Relaxed structures from a DFT study of the etch step (*Si)2(*SiH)SiF + HF(g) + H2O(g) → (*Si)2SiF2 + *SiH2 + H2O(g) (HF breaking the Si-Si dimer bond, with H2O as the proton's relay; biaxially strained by +2%) on Si(100)-(2×1), with one H on each dimer atom

They can include metastable forms, forms that only their symmetry keeps from distorting, and reference structures, such as a clean host or a free molecule. Many lattices were held, and may come from another functional. Learned potentials proposed many of the starting structures, and made any amorphous part.

A slab (2 F, 26 H, 1 O and 56 Si atoms), relaxed in r2SCAN+rVV10 with the first 32 atoms held:
85
Lattice="11.089 0 0 0 11.089 0 0 0 25" pbc="T T F"
H 0.822 0.822 6.005
H 6.364 0.82 6
H 1.95 1.95 6.005
H 7.497 1.953 6
H 3.594 3.594 6.005
H 9.136 3.592 6
H 4.723 4.723 6.005
H 10.269 4.725 6
H 0.82 6.364 6
H 6.366 6.366 6.005
H 1.953 7.497 6
H 7.495 7.495 6.005
H 3.592 9.136 6
H 9.139 9.139 6.005
H 4.725 10.269 6
H 10.267 10.267 6.005
Si 0 0 6.928
Si 5.545 0 6.928
Si 2.772 2.772 6.928
Si 8.317 2.772 6.928
Si 0 5.545 6.928
Si 5.545 5.545 6.928
Si 2.772 8.317 6.928
Si 8.317 8.317 6.928
Si 4.158 1.386 8.287
Si 9.703 1.386 8.287
Si 1.386 4.158 8.287
Si 6.931 4.158 8.287
Si 4.158 6.931 8.287
Si 9.703 6.931 8.287
Si 1.386 9.703 8.287
Si 6.931 9.703 8.287
Si 8.294 0.022 9.619
Si 5.569 2.747 9.619
Si 11.067 2.796 9.618
Si 8.336 5.523 9.619
Si 2.75 5.568 9.619
Si 0.024 8.294 9.619
Si 5.52 8.34 9.619
Si 2.796 11.066 9.62
Si 1.385 1.386 10.866
Si 4.162 4.158 10.864
Si 6.923 6.928 10.87
Si 9.704 9.703 10.865
Si 6.93 1.382 11.045
Si 9.702 4.159 11.038
Si 1.394 6.937 11.043
Si 4.155 9.699 11.044
Si 2.781 2.769 12.152
Si 5.536 5.543 12.166
Si 8.315 8.317 12.151
Si 0.006 11.083 12.157
Si 8.322 2.769 12.422
Si 0 5.55 12.415
Si 2.773 8.321 12.44
Si 5.544 11.079 12.428
Si 9.791 1.3 13.629
Si 4.072 1.459 13.638
Si 1.46 4.073 13.622
Si 6.856 4.239 13.631
Si 9.619 7.015 13.629
Si 7.015 9.609 13.641
Si 4.247 6.863 13.661
Si 1.309 9.794 13.652
Si 2.239 0.537 14.84
Si 0.532 2.243 14.816
Si 5.034 3.281 14.81
Si 3.321 4.986 14.78
Si 7.795 6.07 14.818
Si 6.09 7.779 14.845
Si 10.552 8.855 14.809
Si 8.844 10.562 14.819
F 2.975 8.553 15.875
H 0.169 2.615 16.216
H 5.354 2.959 16.233
H 8.166 5.707 16.22
H 10.875 8.502 16.228
H 8.496 10.914 16.228
H 2.583 0.221 16.254
F 2.921 5.298 16.342
H 5.767 8.126 16.257
H 2.561 8.16 16.664
H 2.124 6.483 17.525
H 0.957 7.47 17.736
O 1.915 7.387 17.808
